Calculated properties

formula & symmetry & theory & computed band gap [eV] & expt. \\
\hline
tetragonal Al$_2$SbP & I$\bar{4}$2d & DD-RSH-CAM with spin-orbit coupling & 1.81 & - \\
tetragonal InAgTlLiSe$_4$ & I$\bar{4}$ & DD-r2SCANH with spin-orbit coupling & 1.28 & - \\
trigonal AlPaC$_2$ & P3m1 & HSE06 & 1.41 & - \\
triclinic Bi$_4$Ti$_3$O$_{12}$ (bismuth titanate) & P$\bar{1}$ & PBEsol & 1.77 & Bi4Ti3O12 (phase not stated): band gap 3.2 eV \\
monoclinic P$_4$O$_6$ (phosphorus trioxide) & P2$_1$/m & HSE06 & 4.70 & - \\
monoclinic SnTe$_5$ & P2/m & r2SCAN+rVV10 & 0.00 & - \\
SrTh2(CN2)2N2 & R-3m & r2SCAN & 2.26 & - \\
triclinic Ta$_{17}$Lu$_5$Pb$_2$O$_{54}$ & P1 & r2SCANh & 2.30 & - \\